DFT results

At the r2SCAN+rVV10//rev-vdW-DF2 level, SiHBr3* decomposition to SiHBr2* + Br* on the Si termination of C49-TiSi2(021) in the a < c < b cell setting (remark: the same calculation in rev-vdW-DF2 missed its lab check; the saddle is mainly another motion than the bond's breaking; further bonds break past the saddle) shows an energy barrier for the surface reaction from the adsorbed initial state of 0.20 eV and an ETS relative to the gas-phase reactant of -0.23 eV.
According to optB88-vdW//rev-vdW-DF2, the reaction Ru(tmm)* → Ru(CH2C(CH)CH2)* + H* on Ru(0001) precovered with 11.8 O per nm² (1.02 nm² cell, tmm: trimethylenemethane) (remark: the same calculation in rev-vdW-DF2 missed its lab check on clean surfaces' barriers; the layer rearranges into a higher form than its reference, and a lower one may exist) has an energy barrier for the surface reaction from the adsorbed initial state of 1.81 eV and a reverse activation barrier from the separately adsorbed products of 0.66 eV.
At the r2SCAN+rVV10//rev-vdW-DF2 level, SiCl(CH3)2* dissociation to Si(CH3)2* + Cl* at the (111) surface of nickel (remark: the same calculation in rev-vdW-DF2 missed its lab check) shows an energy barrier for the surface reaction from the adsorbed initial state of 0.01 eV.
According to rev-vdW-DF2, SiI2N(CH3)2* → N(CH3)2* + SiI2* on Si-terminated Mo3Si(110) (remark: this method missed its lab check) has an energy barrier for the surface reaction from the adsorbed initial state of 0.75 eV.
At the rev-vdW-DF2 level, the reaction SiF3N(CH3)2* → SiF2N(CH3)2* + F* on Si-terminated tetragonal WSi2(112) (remark: this method missed its lab check; the saddle has no imaginary mode on a rigid slab) shows an energy barrier for the surface reaction from the adsorbed initial state of 0.49 eV and an ETS relative to the gas-phase reactant of -0.35 eV.
At the rev-vdW-DF2 level, the reaction Al(CH2CHCH2)(CH3)2* → Al(CH2CHCH2)(CH3)* + CH3* on Al/Ir-terminated IrAl(110) (remark: this method missed its lab check; close to its periodic image, so may depend on the cell's size) shows an energy barrier for the surface reaction from the adsorbed initial state of 0.36 eV and an ETS relative to the gas-phase reactant of -2.46 eV.
At the rev-vdW-DF2 level, CH2CHCH(ads) → CHCHCH(ads) + H(ads) on Ni-terminated δ-Ni2Si(100) (axes b < a < c) (remark: this method missed its lab check) shows an energy barrier for the surface reaction from the adsorbed initial state of 0.55 eV.
At the r2SCAN+rVV10//rev-vdW-DF2 level, the reaction Rh(cod)(Cp)* → Rh(cyclo[CH2CH2CHCHCH2CHCHCH])(Cp)* + H* on Rh(111) precovered with 1.3 (Cp) per nm² (1.57 nm² cell, cod: 1,5-cyclooctadiene) (remark: the same calculation in rev-vdW-DF2 missed its lab check on clean surfaces' barriers; the slab's lower magnetic state isn't used) shows an energy barrier for the surface reaction from the adsorbed initial state of 0.76 eV and a TS energy shift, covered minus clean surface, gas-referenced of 0.25 eV.
At the RPBE//rev-vdW-DF2 level, the reaction HCN* → CH* + N* on Co/Si-terminated CoSi(100) shows an energy barrier for the surface reaction from the adsorbed initial state of 1.60 eV and an ETS relative to the gas-phase reactant of 0.93 eV.
According to r2SCAN+rVV10//rev-vdW-DF2, the PF2_ads → PF_ads + F_ads step on the Ru/Si-terminated surface of CsCl-type RuSi(110) (remark: the same calculation in rev-vdW-DF2 missed its lab check) has an energy barrier for the surface reaction from the adsorbed initial state of 0.92 eV.
At the r2SCAN+rVV10//rev-vdW-DF2 level, the dissociation of Ta((CH3)3CNH2)(NH2)* into Ta(NH2)* and (CH3)3CNH2* on N-terminated ε-TaN(10-11) (remark: the same calculation in rev-vdW-DF2 missed its lab check) shows an energy barrier for the surface reaction from the adsorbed initial state of 1.23 eV.
At the RPBE//rev-vdW-DF2 level, the reaction MoCp2Cl2* → MoCpCl2* + (Cp)* on Mo(110) (remark: the path may rise further; it probably has a faster way to split; only an estimate, as no saddle converged; further bonds break past the saddle) shows an energy barrier for the surface reaction from the adsorbed initial state of 0.10 eV and an ETS relative to the gas-phase reactant of -0.83 eV.
According to RPBE//rev-vdW-DF2, the ALD surface step Ni(CH3N(CH2)CH2CH2N(CH3)CH3)* → Ni* + CH3N(CH2)CH2CH2N(CH3)CH3* on the Al/Ni-terminated NiAl(110) slab (remark: the saddle has no imaginary mode on a rigid slab; DFT didn't follow the whole path) has an energy barrier for the surface reaction from the adsorbed initial state of 1.12 eV.
According to r2SCAN+rVV10//rev-vdW-DF2, CH3N(C)CH2CNCH3* dissociation to CH3N(C)CH2CNCH2* + H* at the (0001) surface of cobalt (remark: the same calculation in rev-vdW-DF2 missed its lab check; its magnetic state may differ from rev-vdW-DF2's) has an energy barrier for the surface reaction from the adsorbed initial state of 1.32 eV.
At the RPBE//rev-vdW-DF2 level, the elementary step CH3CH2CH3* + * → CH3CH2CH2* + H* on Al3Ta(110) with Al termination (remark: the reactant is unbound in this method, so this means little) shows an energy barrier for the surface reaction from the adsorbed initial state of 1.85 eV.
According to RPBE//rev-vdW-DF2, the reaction SiCl2N(CH3)2* → N(CH3)2* + SiCl2* on Ni/Si-terminated NiSi(111) has an energy barrier for the surface reaction from the adsorbed initial state of 0.72 eV.
According to RPBE//rev-vdW-DF2, Br2* dissociation into 2 Br* on the Si-terminated (112) surface of tetragonal MoSi2 (remark: the path may rise further; only an estimate, as no saddle converged) has an energy barrier for the surface reaction from the adsorbed initial state of 0.03 eV and an ETS relative to the gas-phase reactant of -0.98 eV.
At the RPBE//rev-vdW-DF2 level, CH3OH* dissociation to CH2OH* + H* at the (111) surface of iridium shows an energy barrier for the surface reaction from the adsorbed initial state of 0.75 eV and an ETS relative to the gas-phase reactant of 0.71 eV.
At the rev-vdW-DF2 level, CoH(PF3)4* dissociation into CoH(PF3)3* and PF3* on the Al/Co-terminated CoAl(110) surface (remark: this method missed its lab check; only an estimate, as no saddle converged; a reactant or product has no intact minimum; further bonds break past the saddle) shows an energy barrier for the surface reaction from the adsorbed initial state of 1.19 eV and an ETS relative to the gas-phase reactant of 0.65 eV.
At the RPBE//rev-vdW-DF2 level, SiFCH3* → CH3* + SiF* on Si-terminated CoSi2(111) shows an energy barrier for the surface reaction from the adsorbed initial state of 1.44 eV.
According to rev-vdW-DF2, the elementary step SiHF2* + * → SiHF* + F* on NiSi2(111) with Si termination (remark: this method missed its lab check) has an energy barrier for the surface reaction from the adsorbed initial state of 0.89 eV.
At the rev-vdW-DF2 level, the reaction Al(N(CH3)2)(Cp)* → Al(N(CH3)2)* + (Cp)* on Al-terminated γ-TiAl(110) (remark: this method missed its lab check) shows an energy barrier for the surface reaction from the adsorbed initial state of 0.84 eV.
According to optB88-vdW//rev-vdW-DF2, the reaction Sc(CH3NCH2)(N(CH3)2)* → Sc(N(CH3)2)* + CH3NCH2* on Al/Sc-terminated Al3Sc(111) (remark: the same calculation in rev-vdW-DF2 missed its lab check) has an energy barrier for the surface reaction from the adsorbed initial state of 1.00 eV.
At the optB88-vdW//rev-vdW-DF2 level, the reaction AlHI2* → AlHI* + I* on Cu(111) (remark: the same calculation in rev-vdW-DF2 missed its lab check) shows an energy barrier for the surface reaction from the adsorbed initial state of 0.07 eV and an ETS relative to the gas-phase reactant of -2.09 eV.
According to r2SCAN+rVV10//rev-vdW-DF2, the elementary step SiBrCl2* + * → SiCl2* + Br* on TaSi2(10-12) with Si termination (remark: the same calculation in rev-vdW-DF2 missed its lab check) has an energy barrier for the surface reaction from the adsorbed initial state of 0.18 eV.
At the rev-vdW-DF2 level, the reaction Ti(C2H4)CpCl2* → TiCpCl2* + C2H4* on Al-terminated Al3Ti(110) (remark: this method missed its lab check) shows an energy barrier for the surface reaction from the adsorbed initial state of 0.55 eV.
At the r2SCAN+rVV10//rev-vdW-DF2 level, the reaction acac* → CH3C(O)CHC(CH2)O* + H* on Si-terminated PtSi(011) (axes b < a < c) (acac: acetylacetonate) (remark: the same calculation in rev-vdW-DF2 missed its lab check) shows an energy barrier for the surface reaction from the adsorbed initial state of 0.37 eV.